the dissociation of adsorbed Ta(NH2)I to adsorbed TaI and NH2 on N-terminated ε-TaN(10-11) was studied in harmonic transition-state theory on r2SCAN+rVV10//rev-vdW-DF2 (remark: the same calculation in rev-vdW-DF2 missed its lab check on barriers), where its log10 of the forward rate constant in s⁻¹ (200 °C) equals 5.5, its log10 of the forward rate constant in s⁻¹ (300 °C) equals 6.8, its log10 of the forward rate constant in s⁻¹ (400 °C) equals 7.7 and its log10 of the backward rate constant in s⁻¹ (300 °C, per site at unit coverages) equals 6.5.

Within harmonic transition-state theory on RPBE//rev-vdW-DF2, the reaction MoH2Cp2* → MoHCp2* + H* on Mo(110) precovered with 4.6 H per nm² (supercell area of 1.75 nm²) (remark: may be too fast, as any rise to the separated fragments isn't counted) is found to have a log10 of the forward rate constant in s⁻¹ (200 °C) of 9.8, a log10 of the forward rate constant in s⁻¹ (300 °C) of 10.4, a log10 of the forward rate constant in s⁻¹ (400 °C) of 10.9 and a log10 of the reaction probability per collision from the gas (300 °C, if the layer doesn't block it) of 0.0.

the reaction Ti(CH3)2* → Ti(CH3)* + CH3* on Si-terminated C54-TiSi2(111) was studied in harmonic transition-state theory on r2SCAN+rVV10//rev-vdW-DF2 (remark: the same calculation in rev-vdW-DF2 missed its lab check on barriers; the saddle is mainly another motion than the bond's breaking), where its log10 of the forward rate constant in s⁻¹ (200 °C) equals 7.5, its log10 of the forward rate constant in s⁻¹ (300 °C) equals 8.5, its log10 of the forward rate constant in s⁻¹ (400 °C) equals 9.2 and its log10 of the backward rate constant in s⁻¹ (300 °C, per site at unit coverages) equals 4.4.

Within harmonic transition-state theory on RPBE//rev-vdW-DF2, the reaction SiH3SiH2SiH2* → SiH3SiH2* + SiH2* on Si-terminated Mo3Si(110) (remark: an adsorbate has partly split; further bonds break past the saddle) is found to have a log10 of the forward rate constant in s⁻¹ (200 °C) of 7.5, a log10 of the forward rate constant in s⁻¹ (300 °C) of 8.3, a log10 of the forward rate constant in s⁻¹ (400 °C) of 8.9 and a log10 of the backward rate constant in s⁻¹ (300 °C, per site at unit coverages) of 2.3.

Within harmonic transition-state theory on rev-vdW-DF2, the reaction Ru(PhEt)* → Ru* + PhEt* on Ru(10-11) (PhEt: ethylbenzene) (remark: this method missed its lab check on barriers; close to its periodic image, so may depend on the cell's size; DFT didn't follow the whole path) is found to have a log10 of the forward rate constant in s⁻¹ (200 °C) of 2.3, a log10 of the forward rate constant in s⁻¹ (300 °C) of 3.9, a log10 of the forward rate constant in s⁻¹ (400 °C) of 5.1 and a log10 of the backward rate constant in s⁻¹ (300 °C, per site at unit coverages) of 0.0.

scission of chemisorbed CH3NH2 into adsorbed CH3NH and adsorbed H on CsCl-type RuSi(110) with Ru/Si termination was studied in harmonic transition-state theory on RPBE//rev-vdW-DF2, where its log10 of the forward rate constant in s⁻¹ (200 °C) equals 1.4, its log10 of the forward rate constant in s⁻¹ (300 °C) equals 3.4, its log10 of the forward rate constant in s⁻¹ (400 °C) equals 4.9, its log10 of the backward rate constant in s⁻¹ (300 °C, per site at unit coverages) equals 7.6 and its log10 of the reaction probability per collision from the gas (300 °C) equals -9.6.

Within harmonic transition-state theory on r2SCAN+rVV10//rev-vdW-DF2, *CHCHCHCHCHCH + *O → *CHCHCHCHCHC + *OH on Rh(111) (remark: the same calculation in rev-vdW-DF2 missed its lab check on barriers; the slab's lower magnetic state isn't used) is found to have a log10 of the forward rate constant in s⁻¹ (200 °C, per site at unit coverages) of -0.5, a log10 of the forward rate constant in s⁻¹ (300 °C, per site at unit coverages) of 2.0, a log10 of the forward rate constant in s⁻¹ (400 °C, per site at unit coverages) of 3.7 and a log10 of the backward rate constant in s⁻¹ (300 °C, per site at unit coverages) of 1.1.

Within harmonic transition-state theory on optB88-vdW//rev-vdW-DF2, the reaction Me-amd* + O* → CH3NC(CH3)NCH2* + OH* on Ir(111) (Me-amd: N,N'-dimethylacetamidinate) (remark: the same calculation in rev-vdW-DF2 missed its lab check on barriers) is found to have a log10 of the forward rate constant in s⁻¹ (200 °C, per site at unit coverages) of -0.3, a log10 of the forward rate constant in s⁻¹ (300 °C, per site at unit coverages) of 2.0, a log10 of the forward rate constant in s⁻¹ (400 °C, per site at unit coverages) of 3.5 and a log10 of the backward rate constant in s⁻¹ (300 °C, per site at unit coverages) of 1.8.

WOF2(ads) → WF2(ads) + O(ads) on Si-terminated tetragonal WSi2(112) was studied in harmonic transition-state theory on RPBE//rev-vdW-DF2, where its log10 of the forward rate constant in s⁻¹ (200 °C) equals 4.7, its log10 of the forward rate constant in s⁻¹ (300 °C) equals 6.1, its log10 of the forward rate constant in s⁻¹ (400 °C) equals 7.1 and its log10 of the reaction probability per collision from the gas (300 °C) equals 0.0.

Within harmonic transition-state theory on r2SCAN+rVV10//rev-vdW-DF2, the reaction iPr-amd* + HI* → HiPr-amd* + I* on Cu(111) (HiPr-amd: N,N'-diisopropylacetamidine, iPr-amd: N,N'-diisopropylacetamidinate) (remark: the same calculation in rev-vdW-DF2 missed its lab check on barriers; probably too high; no saddle, as the path falls straight to the products) is found to have a log10 of the forward rate constant in s⁻¹ (200 °C, per site at unit coverages) of 12.7, a log10 of the forward rate constant in s⁻¹ (300 °C, per site at unit coverages) of 12.7, a log10 of the forward rate constant in s⁻¹ (400 °C, per site at unit coverages) of 12.7 and a log10 of the backward rate constant in s⁻¹ (300 °C, per site at unit coverages) of -1.8.

*AlI3 + *NiCl2 → *AlClI3 + *NiCl on the mixed Al/Ni-terminated NiAl(110) surface was studied in harmonic transition-state theory on RPBE//rev-vdW-DF2 (remark: close to its periodic image, so may depend on the cell's size; only an estimate, as no saddle converged; further bonds break past the saddle), where its log10 of the forward rate constant in s⁻¹ (200 °C, per site at unit coverages) equals 3.1, its log10 of the forward rate constant in s⁻¹ (300 °C, per site at unit coverages) equals 4.7 and its log10 of the forward rate constant in s⁻¹ (400 °C, per site at unit coverages) equals 5.8.

Within harmonic transition-state theory on r2SCAN+rVV10//rev-vdW-DF2, the MoBr4* + SiI3* → MoBr3* + SiBrI3* step on the (112) surface of tetragonal MoSi2 with Si termination (remark: the same calculation in rev-vdW-DF2 missed its lab check on barriers; close to its periodic image, so may depend on the cell's size; the path may rise further; only an estimate, as no saddle converged) is found to have a log10 of the forward rate constant in s⁻¹ (200 °C, per site at unit coverages) of -6.2, a log10 of the forward rate constant in s⁻¹ (300 °C, per site at unit coverages) of -2.9, a log10 of the forward rate constant in s⁻¹ (400 °C, per site at unit coverages) of -0.6 and a log10 of the backward rate constant in s⁻¹ (300 °C, per site at unit coverages) of -5.7.

the loss of one Br atom from adsorbed AlBr3 to the Al/Sc-terminated Al3Sc(111) surface, leaving AlBr2* and Br* was studied in harmonic transition-state theory on RPBE//rev-vdW-DF2, where its log10 of the forward rate constant in s⁻¹ (200 °C) equals 11.3, its log10 of the forward rate constant in s⁻¹ (300 °C) equals 11.6, its log10 of the forward rate constant in s⁻¹ (400 °C) equals 11.7, its log10 of the backward rate constant in s⁻¹ (300 °C, per site at unit coverages) equals 9.5 and its log10 of the reaction probability per collision from the gas (300 °C) equals 0.0.

Within harmonic transition-state theory on rev-vdW-DF2, CH2C(CH2)NCH* dissociation to CH2C(CH2)N* + CH* on CoSi2(111)-Si (remark: this method missed its lab check on barriers) is found to have a log10 of the forward rate constant in s⁻¹ (200 °C) of 4.3, a log10 of the forward rate constant in s⁻¹ (300 °C) of 5.8, a log10 of the forward rate constant in s⁻¹ (400 °C) of 6.9 and a log10 of the backward rate constant in s⁻¹ (300 °C, per site at unit coverages) of 7.3.

Within harmonic transition-state theory on r2SCAN+rVV10//rev-vdW-DF2, CH3C(N)N* → CH3CN* + N* on Co(0001) (remark: the same calculation in rev-vdW-DF2 missed its lab check on barriers; the program warned about an electronic state) is found to have a log10 of the forward rate constant in s⁻¹ (200 °C) of 2.5, a log10 of the forward rate constant in s⁻¹ (300 °C) of 4.4, a log10 of the forward rate constant in s⁻¹ (400 °C) of 5.8 and a log10 of the backward rate constant in s⁻¹ (300 °C, per site at unit coverages) of 3.6.

the ring-opening step cyclo[CCCHCHCCCHCH]* → CHCHCCCHCHCC* on Al/Ir-terminated IrAl(110) was studied in harmonic transition-state theory on rev-vdW-DF2 (remark: this method missed its lab check on barriers), where its log10 of the forward rate constant in s⁻¹ (200 °C) equals -6.1, its log10 of the forward rate constant in s⁻¹ (300 °C) equals -2.6, its log10 of the forward rate constant in s⁻¹ (400 °C) equals -0.1 and its log10 of the backward rate constant in s⁻¹ (300 °C) equals -2.3.

Within harmonic transition-state theory on r2SCAN+rVV10//rev-vdW-DF2, the reaction NH3* + Cl* → NH2* + HCl* on Si-terminated NiSi2(111) (remark: the same calculation in rev-vdW-DF2 missed its lab check on barriers; a lower minimum lies just before the saddle) is found to have a log10 of the forward rate constant in s⁻¹ (200 °C, per site at unit coverages) of 2.7, a log10 of the forward rate constant in s⁻¹ (300 °C, per site at unit coverages) of 4.9 and a log10 of the forward rate constant in s⁻¹ (400 °C, per site at unit coverages) of 6.5.

dissociation of adsorbed SiClCH3 into adsorbed SiCH3 and an adsorbed Cl atom on Ni-terminated δ-Ni2Si(100) (axes b < a < c) was studied in harmonic transition-state theory on r2SCAN+rVV10//rev-vdW-DF2 (remark: the same calculation in rev-vdW-DF2 missed its lab check on barriers), where its log10 of the forward rate constant in s⁻¹ (200 °C) equals 11.9, its log10 of the forward rate constant in s⁻¹ (300 °C) equals 12.0, its log10 of the forward rate constant in s⁻¹ (400 °C) equals 12.1 and its log10 of the backward rate constant in s⁻¹ (300 °C, per site at unit coverages) equals 10.2.

the elementary step cyclo[CH(SiI)CHCHCHCH]* → cyclo[CH(Si)CHCHCHCH]* + I* on the Co/Si-terminated CoSi(100) surface was studied in harmonic transition-state theory on r2SCAN+rVV10//rev-vdW-DF2 (remark: the same calculation in rev-vdW-DF2 missed its lab check on barriers; the slab's lower magnetic state isn't used), where its log10 of the forward rate constant in s⁻¹ (200 °C) equals 4.3, its log10 of the forward rate constant in s⁻¹ (300 °C) equals 5.9, its log10 of the forward rate constant in s⁻¹ (400 °C) equals 7.1 and its log10 of the backward rate constant in s⁻¹ (300 °C, per site at unit coverages) equals 8.7.

the surface reaction Al(N(CH3)2)(CH3)2(ads) → Al(CH3)2(ads) + N(CH3)2(ads) on the Al termination of Al3Ti(110) was studied in harmonic transition-state theory on rev-vdW-DF2 (remark: this method missed its lab check on barriers; only an estimate, as no saddle converged; further bonds break past the saddle), where its log10 of the forward rate constant in s⁻¹ (200 °C) equals 6.6, its log10 of the forward rate constant in s⁻¹ (300 °C) equals 7.8, its log10 of the forward rate constant in s⁻¹ (400 °C) equals 8.7, its log10 of the backward rate constant in s⁻¹ (300 °C, per site at unit coverages) equals 6.8 and its log10 of the reaction probability per collision from the gas (300 °C) equals 0.0.

Within harmonic transition-state theory on r2SCAN+rVV10//rev-vdW-DF2, the formation of Al(N(CH3)2)2* and Me-amd* from Al(N(CH3)2)2(Me-amd)* on a CoAl(110) slab terminated by aluminum and cobalt (Me-amd: N,N'-dimethylacetamidinate) (remark: the same calculation in rev-vdW-DF2 missed its lab check on barriers; the program warned about an electronic state; the slab's lower magnetic state isn't used) is found to have a log10 of the forward rate constant in s⁻¹ (200 °C) of 10.8, a log10 of the forward rate constant in s⁻¹ (300 °C) of 11.1, a log10 of the forward rate constant in s⁻¹ (400 °C) of 11.4, a log10 of the backward rate constant in s⁻¹ (300 °C, per site at unit coverages) of 5.9 and a log10 of the reaction probability per collision from the gas (300 °C) of 0.0.

the reaction CH3CHCH* → CH3CCH* + H* on Si-terminated TaSi2(10-12) was studied in harmonic transition-state theory on rev-vdW-DF2 (remark: this method missed its lab check on barriers), where its log10 of the forward rate constant in s⁻¹ (200 °C) equals 6.7, its log10 of the forward rate constant in s⁻¹ (300 °C) equals 7.6, its log10 of the forward rate constant in s⁻¹ (400 °C) equals 8.3 and its log10 of the backward rate constant in s⁻¹ (300 °C, per site at unit coverages) equals 6.7.

Within harmonic transition-state theory on optB88-vdW//rev-vdW-DF2, Ti(N(CH3)2)(NH2)* + H* → Ti(NH2)* + HN(CH3)2* on the N/Ti-terminated TiN(100) surface (remark: the same calculation in rev-vdW-DF2 missed its lab check on barriers; the saddle is only one stage's, and another may be higher; DFT didn't follow the whole path) is found to have a log10 of the forward rate constant in s⁻¹ (200 °C, per site at unit coverages) of -6.9, a log10 of the forward rate constant in s⁻¹ (300 °C, per site at unit coverages) of -3.3, a log10 of the forward rate constant in s⁻¹ (400 °C, per site at unit coverages) of -0.8 and a log10 of the backward rate constant in s⁻¹ (300 °C, per site at unit coverages) of 8.3.